DFT results

Crystal; Symmetry; System; Functional; Remark; Result
amorphous In-Zn oxide (In:Zn = 1:1); -; O atom (bonded to 2 In and 2 Zn at 1.89 to 2.58 Å), defect-free, quenched sample 7; r²SCAN; "such values missed their lab check; a learned potential made the glass; the sign means little, as η is near 1"; "¹⁷O C_Q -2.17 MHz; quadrupolar asymmetry parameter ηQ 0.90"
rhombohedral YOF; -; chromium interstitial, using elemental reference phases for the atomic chemical potentials; HSE; "a lower state may be missing; a hybrid suits this metal reservoir poorly; not checked against measurements"; "E_form (EF at midgap) 2.54 eV; stable charge state q at midgap EF 2 e; formation energy at the VBM for charge state +4 -7.07 eV; formation energy at the VBM for charge state +3 -6.64 eV; formation energy at the VBM for charge state +2 -4.10 eV; formation energy at the VBM for charge state +1 0.62 eV"
Si; Fd-3m; interstitial Ca at the Lomer edge dislocation, Burgers vector 1/2⟨110⟩, line along ⟨110⟩, glide plane (001), core structure: 5/7 ring, one defect per 15.4 Å of line; HSE06 on r2SCAN geometries; "the same calculation in r2SCAN missed its lab check; the crystal between the cell's cores is strongly sheared"; "defect–dislocation binding energy at EF = EV + 0.23 eV, positive for attraction 2.45 eV; defect–dislocation binding energy at EF = EV + 0.93 eV, positive for attraction 2.70 eV"
Mo(CO)6 adsorbed on hydroxylated wurtzite ZnO(0001), with 5.6 bridging OH per nm²; -; coverage 0.92 per nm², intact; r2SCAN+rVV10; "the slab has an unscreened polarization field; a bond of the surface opens"; "deformation energy of the surface 3.21 eV; distortion energy of the adsorbate, E_dist,ads 2.67 eV; E_int between the deformed adsorbate and surface -7.38 eV; ΔEc,nl on adsorption (nonlocal dispersion term) -0.59 eV"
gas-phase addition of SiH₄ to RuOF₄ to form RuH(SiH₃O)F₄; -; -; ωB97M-V//ωB97X-D3(BJ); "not checked against measurements; spin-contaminated; a species has a lower, rearranged form"; "molar reaction enthalpy ΔrH at T = 298 K 18.1 kJ mol⁻¹; reaction Gibbs energy ΔrG at 100 °C and 1 bar 52.3 kJ mol⁻¹; reaction Gibbs energy ΔrG at 200 °C and 1 bar 61.9 kJ mol⁻¹; reaction Gibbs energy ΔrG at 300 °C and 1 bar 71.3 kJ mol⁻¹; reaction Gibbs energy ΔrG at 400 °C and 1 bar 80.5 kJ mol⁻¹"
aqueous cleavage of the Si-Si bond of Si(OH)-Si at a corner of a ten-atom cage cut from silicon and capped with H, as on a (111) face (a cluster model of silicon) by acid hydrolysis with H3O⁺; -; extra explicit H2O: 3, etchant: 1 mol/L, pathway: direct, no adduct; PBE0-D3(BJ)/SMD//B3LYP-D4; "this method missed its lab check; probably too high, as the hydronium must stay beside the bond"; "complexation free energy at 25 °C (reactant complex minus separated reactants) 21.7 kJ mol⁻¹; ΔG‡ relative to separated reactants (Si-O forming, Si-Si breaking, 3 H transfers, 25 °C) 155.7 kJ mol⁻¹; ΔG(separated reactants → product complex) at 25 °C -13.5 kJ mol⁻¹"
α-Al₂O₃; R-3c; aluminum-site technetium, charge +3, spin 1/2, about C1 symmetry, nucleus: Al with 6 O at 1.84 to 1.95 Å, 3.35 Å from the atom with the most spin; DD-PBE0 on HSE06 geometries; the isotropic part lacks core polarization; "isotropic component of the aluminum-27 hyperfine interaction 7.64 MHz; b(²⁷Al) = (A∥ − A_iso)/2 1.50 MHz"
Au; Fm-3m; Cu_Au at the (111) CTB; r2SCAN (VASP); not checked against measurements; "segregation energy at the site closest to the fault plane (negative = bound) 0.016 eV; segregation energy at the lowest-energy site near the fault (negative = bound) 0.010 eV"